MnIr7 in Fm-3m was studied in PBEsol+DMFT (remark: not the ground state), where its largest screened d-shell local moment in the paramagnetic phase equals 2.691 μ_B and its largest instantaneous d-electron local moment equals 3.121 μ_B.
Within PBEsol+DMFT, Mn3WB8 in Fmmm is found to have a largest screened d-shell local moment in the paramagnetic phase of 2.624 μ_B and a largest instantaneous d-electron local moment of 3.034 μ_B.
MgNbGa2 in P4/mmm was studied in PBEsol+DMFT, where its largest screened d-shell local moment in the paramagnetic phase equals 0.138 μ_B, its largest instantaneous d-electron local moment equals 1.724 μ_B and its m*/m_band equals 1.099.
Within PBEsol+DMFT, Mn3Pb in Pm-3m (remark: not the ground state) is found to have a largest screened d-shell local moment in the paramagnetic phase of 3.703 μ_B and a largest instantaneous d-electron local moment of 3.812 μ_B.
TiNbWRu in Pmmm was studied in PBEsol+DMFT, where its largest screened d-shell local moment in the paramagnetic phase equals 0.080 μ_B, its largest instantaneous d-electron local moment equals 1.707 μ_B and its m*/m_band equals 1.071.
TiIr3O8 in R-3 was studied in PBEsol+DMFT, where its largest screened d-shell local moment in the paramagnetic phase equals 0.033 μ_B, its largest instantaneous d-electron local moment equals 1.154 μ_B and its m*/m_band equals 1.002.
FeB2 in P6/mmm was studied in PBEsol+DMFT, where its largest screened d-shell local moment in the paramagnetic phase equals 0.413 μ_B, its largest instantaneous d-electron local moment equals 1.696 μ_B and its m*/m_band equals 1.498.
Ba2CuO2Se in P4/mmm was studied in PBEsol+DMFT, where its largest screened d-shell local moment in the paramagnetic phase equals 0.008 μ_B, its largest instantaneous d-electron local moment equals 0.311 μ_B and its m*/m_band equals 1.001.
Within PBEsol+DMFT, GePdNi2Si2 in P4mm is found to have a largest screened d-shell local moment in the paramagnetic phase of 0.050 μ_B, a largest instantaneous d-electron local moment of 0.968 μ_B and a m*/m_band of 1.129.
Within PBEsol+DMFT, MgNi2P2 in I4/mmm is found to have a largest screened d-shell local moment in the paramagnetic phase of 0.051 μ_B, a largest instantaneous d-electron local moment of 0.954 μ_B and a m*/m_band of 1.172.
PtNi3Al4 in Im-3m was studied in PBEsol+DMFT, where its largest screened d-shell local moment in the paramagnetic phase equals 0.052 μ_B, its largest instantaneous d-electron local moment equals 0.935 μ_B and its m*/m_band equals 1.143.
Within PBEsol+DMFT, Ti2Zr2N3 in C2/m is found to have a largest screened d-shell local moment in the paramagnetic phase of 0.050 μ_B, a largest instantaneous d-electron local moment of 1.440 μ_B and a m*/m_band of 1.068.
Ta3W6NbMo2 in Immm was studied in PBEsol+DMFT, where its largest screened d-shell local moment in the paramagnetic phase equals 0.085 μ_B, its largest instantaneous d-electron local moment equals 1.713 μ_B and its m*/m_band equals 1.018.
Within PBEsol+DMFT, Pt2Pd3Cu in P4/mmm is found to have a largest screened d-shell local moment in the paramagnetic phase of 0.112 μ_B, a largest instantaneous d-electron local moment of 0.777 μ_B and a m*/m_band of 1.062.
TiIrGe in F-43m was studied in PBEsol+DMFT, where its largest screened d-shell local moment in the paramagnetic phase equals 0.256 μ_B, its largest instantaneous d-electron local moment equals 1.561 μ_B and its m*/m_band equals 1.130.
MgYNiCu in F-43m (same cell size and shape as MgScNiCu) was studied in PBEsol+DMFT, where its largest screened d-shell local moment in the paramagnetic phase equals 0.062 μ_B, its largest instantaneous d-electron local moment equals 0.949 μ_B and its m*/m_band equals 1.102.
NbCo2Cu in Fm-3m was studied in PBEsol+DMFT, where its largest screened d-shell local moment in the paramagnetic phase equals 0.136 μ_B, its largest instantaneous d-electron local moment equals 1.732 μ_B and its m*/m_band equals 1.392.
Ti3AlB in Pm-3m was studied in PBEsol+DMFT, where its largest screened d-shell local moment in the paramagnetic phase equals 0.115 μ_B, its largest instantaneous d-electron local moment equals 1.603 μ_B and its m*/m_band equals 1.182.
Within PBEsol+DMFT, W3VSi2C6 in P3m1 is found to have a largest screened d-shell local moment in the paramagnetic phase of 0.204 μ_B, a largest instantaneous d-electron local moment of 1.714 μ_B and a m*/m_band of 1.071.
Nb3Hg in Pm-3n was studied in PBEsol+DMFT, where its largest screened d-shell local moment in the paramagnetic phase equals 0.234 μ_B, its largest instantaneous d-electron local moment equals 1.765 μ_B and its m*/m_band equals 1.168.
Hf2Mo in Cmcm was studied in PBEsol+DMFT, where its largest screened d-shell local moment in the paramagnetic phase equals 0.172 μ_B, its largest instantaneous d-electron local moment equals 1.722 μ_B and its m*/m_band equals 1.066.
ZrRhAs in F-43m was studied in PBEsol+DMFT, where its largest screened d-shell local moment in the paramagnetic phase equals 0.000 μ_B and its largest instantaneous d-electron local moment equals 1.192 μ_B.
CsLiPdF6 in P312 was studied in PBEsol+DMFT, where its largest screened d-shell local moment in the paramagnetic phase equals 0.006 μ_B and its largest instantaneous d-electron local moment equals 1.004 μ_B.
CoB in Pnma (+3% biaxial strain in the (010) plane, other dimensions held) was studied in PBEsol+DMFT, where its largest screened d-shell local moment in the paramagnetic phase equals 0.094 μ_B, its largest instantaneous d-electron local moment equals 1.425 μ_B and its m*/m_band equals 1.326.
W2MoC2Si in Cm was studied in PBEsol+DMFT, where its largest screened d-shell local moment in the paramagnetic phase equals 0.014 μ_B, its largest instantaneous d-electron local moment equals 1.703 μ_B and its m*/m_band equals 1.028.
NiPt5Fe2 in I4/mmm (-3.6% (001) biaxial strain) was studied in PBEsol+DMFT, where its largest screened d-shell local moment in the paramagnetic phase equals 2.792 μ_B and its largest instantaneous d-electron local moment equals 2.955 μ_B.
Within PBEsol+DMFT, LaCo2Ga in R-3m is found to have a largest screened d-shell local moment in the paramagnetic phase of 0.492 μ_B, a largest instantaneous d-electron local moment of 1.496 μ_B and a m*/m_band of 1.679.
Within PBEsol+DMFT, BaFe2PAs in I4mm is found to have a largest screened d-shell local moment in the paramagnetic phase of 0.285 μ_B, a largest instantaneous d-electron local moment of 1.763 μ_B and a m*/m_band of 1.458.
Within PBEsol+DMFT, LaCuNiP2 in I-4m2 is found to have a largest screened d-shell local moment in the paramagnetic phase of 0.041 μ_B, a largest instantaneous d-electron local moment of 0.985 μ_B and a m*/m_band of 1.101.
NbIrNiZn in I-4m2 was studied in PBEsol+DMFT, where its largest screened d-shell local moment in the paramagnetic phase equals 0.102 μ_B, its largest instantaneous d-electron local moment equals 1.719 μ_B and its m*/m_band equals 1.225.
Cd2MnTe3 in P63mc was studied in PBEsol+DMFT (remark: not the ground state), where its largest screened d-shell local moment in the paramagnetic phase equals 4.844 μ_B and its largest instantaneous d-electron local moment equals 4.860 μ_B.
Within PBEsol+DMFT, CoInSi in P21/m (+3% biaxial strain in the (010) plane) is found to have a largest screened d-shell local moment in the paramagnetic phase of 0.103 μ_B, a largest instantaneous d-electron local moment of 1.338 μ_B and a m*/m_band of 1.240.